Simulation summary

1. atomic N adsorbed on Ru(0001) precovered with 11.8 O per nm², 1.02 nm² cell: rev-vdW-DF2 Bader charge on the adsorbate (net) -0.70 e, adsorption-induced work function shift Δφ 0.25 eV, highest harmonic vibrational frequency of the adsorbate 560 cm⁻¹
2. Al2Sc (Fd-3m), off-center C on Al's site: PBEsol + defect scattering theory (remark: not checked against measurements) residual resistivity per atomic percent in the dilute limit 23.2 μΩ cm per at.%
3. Al- and Ta-codoped o-ZrO2 (Pca2₁), Al at 12.5% and Ta at 12.5% of the cation sublattice, unstressed, one Zr24Al4Ta4O64 special quasi-random structure, single-domain, long axis labelled 1, positive 3 along the polarization relative to the fluorite parent phase: r²SCAN+rVV10 (remark: not checked against measurements) elastic constant C11 243 GPa, elastic constant C22 360 GPa, elastic constant C33 351 GPa, elastic constant C23 122 GPa, elastic constant C13 59 GPa, elastic constant C12 95 GPa
4. Ni(PF3)3 + SiH4 → NiH(SiH3)(PF3)3 (gas phase, oxidative addition): transition-state theory with Eckart tunneling on ωB97M-V//ωB97X-D3(BJ) (remark: this method missed its lab check on rates; part of the path wasn't followed, so the barrier may be higher; needs a change of spin, so may be far slower; may be far slower at low pressure; a path in another spin may be far faster) log10 k_HPL (triplet pathway, T = 100 °C, k in cm³/molecule/s) -38.3, log10 k_HPL (triplet pathway, T = 200 °C, k in cm³/molecule/s) -32.8, log10 k_HPL (triplet pathway, T = 300 °C, k in cm³/molecule/s) -29.1, log10 k_HPL (triplet pathway, T = 400 °C, k in cm³/molecule/s) -26.6
5. amorphous HfO2 with 6.7 OH per nm², reaction [C4H4N]* + Hf(NMe2)4 → NMe2* + [C4H4N]Hf(NMe2)3 (Hf(NMe2)4 = tetrakis(dimethylamido)hafnium) at a full inhibitor layer of pyrrole (bound by pyrrole + OH* → C4H4N* + H2O; 3.3 per nm²), 1.19 nm² cell, gas at 10 Pa: transition-state theory on optB88-vdW//r²SCAN+rVV10 (remark: not checked against measurements; from a constrained structure, not a true saddle; one patch of a glass that a learned potential made; the constraint may raise the top; with estimated vibrations) log10 of the rate constant from the adsorbed state in s⁻¹ at 250 °C -7.0
6. CH2CHCHCH2 adlayer on the Mo(110) surface, 1.12 nm² surface supercell: rev-vdW-DF2 (remark: a forced packing, past saturation) Φ at 4.5 adsorbates per nm² 3.82 eV, average net Bader charge on each adsorbate at 4.5 nm^-2 -0.89 e
7. the La adatom on Si-terminated ThSi2-type LaSi2(112), ideal cut, lowest-energy termination: PBEsol (remark: the same calculation in r2SCAN missed its lab check on pure metals' adatoms; a lower path may exist; this ideal face wouldn't be stable in equilibrium) barrier height for migration along the [-110] direction 3.07 eV, diffusion activation energy parallel to [-110], including the defect formation energy, for the stoichiometric crystal at 300 °C 6.21 eV
8. single-layer WSe2 capped with one MoSSe layer (Se-Mo-S, S outermost) in AbA-CbC stacking order, site order bottom to top, uppercase = anion, coherently strained layers: optB86b-vdW (remark: not checked against measurements) VBM energy with the top-side vacuum level set to zero -5.996 eV, CBM energy referenced to the top-surface vacuum level -4.704 eV
9. silicon-doped tetragonal-phase HfO2 (P42/nmc), doping level 6.25% of cation sites, coherent with the (111) plane of the polar phase at -3% biaxial strain, in its own most stable orientation, one SQS supercell (Hf30Si2O64): LDA (remark: not checked against measurements; the tetragonal cell is distorted, and is tetragonal only on average) average high-frequency dielectric constant ε_∞ 4.98
10. gas-phase dissociative electron attachment e⁻ + SiH2(NEtMe) → SiH2⁻ + NEtMe: B2GP-PLYP-D3(BJ)//ωB97X-D3(BJ) (remark: not checked against measurements) 0 K thermochemical threshold energy 2.00 eV
11. Mo/Si-terminated tetragonal MoSi2(110) with one Si atom 4.5 Å below the surface replaced by O: rev-vdW-DF2 (remark: this method missed its lab check on pure metals) substitution energy ΔE_sub (O reservoir: H2O gas minus H2, Si reservoir: solid Si) 3.53 eV
12. amorphous mixed oxide of indium, gallium and zinc in the atomic proportions 2:1:1, In atom (bonded to 6 O; 3.93 Å from the defect) at interstitial H (charge +1; as a hydroxyl; nearest metals In at 2.6 Å, In at 2.7 Å, In at 2.7 Å, Zn at 2.8 Å and Ga at 3.2 Å): LAK on r²SCAN geometries (remark: such values missed their lab check, which had only other elements; a learned potential made the glass) ¹¹⁵In quadrupolar coupling constant C_Q 198 MHz
13. WOF4* + SiCl3* -> WOF3* + SiCl3F* on Si-terminated tetragonal WSi2 (112): r²SCAN+rVV10//rev-vdW-DF2 (remark: this method puts whole depositions too far uphill) reaction energy at infinite separation of the adsorbed species -1.40 eV
14. 4H-silicon carbide, Si self-interstitial, 4H polytype, charge -1, spin 1/2, about C1 symmetry, nucleus: Si with 4 C at 1.88 to 1.92 Å, 2.91 Å from the atom with the most spin: PBEsol on HSE06 geometries (remark: this charge is never the stable one) Voronoi spin population of the atom 0.042 electrons
15. AlEt3 adsorbed on dried amorphous SiO2, with strained, exposed Si and 1.4 free OH per nm², associative (non-dissociative) adsorption at 0.69 nm⁻²: rev-vdW-DF2//r²SCAN+rVV10 (remark: the same calculation in r2SCAN+rVV10 missed its lab check; one small patch, and a learned potential made the glass; counts from the monomer, though the vapour can be largely dimers; the surface is metastable, as it has a lower form; at best metastable, as a reacted form is lower in r2SCAN+rVV10) E_ads (negative for stable adsorption) -1.04 eV
16. wurtzite-structure (B4) CoO(0001) with 5.7 bridging OH per nm², standing in for the native oxide of cobalt, reaction [C6H5N]H* + Hf(NMe2)4 → [C6H5N]Hf(NMe2)3* + HNMe2 (Hf(NMe2)4 = tetrakis(dimethylamido)hafnium) at a full inhibitor layer of aniline (bound by aniline + OH* → C6H6N* + H2O; 3.6 per nm²), A = 1.40 nm², P = 10 Pa: transition-state theory on rev-vdW-DF2//r²SCAN+rVV10 (remark: not checked against measurements; this method nearly closes the oxide's gap; with estimated vibrations) log₁₀ of the net reaction rate per surface site (s⁻¹) at 150 °C, side reactions ignored -29.8, log₁₀ of the net reaction rate per surface site (s⁻¹) at 250 °C, side reactions ignored -25.5, log₁₀ of the net reaction rate per surface site (s⁻¹) at 350 °C, side reactions ignored -22.6